Computed values

Li2PbGeS4 (space group I-42m, #121) by rVV10 => volume 21.4 Å³ per atom
Bi2CdS4 (space group C2/m, #12), r2SCAN+rVV10 optimized structure by G0W0@HSE06 => calculated band-gap energy 2.13 eV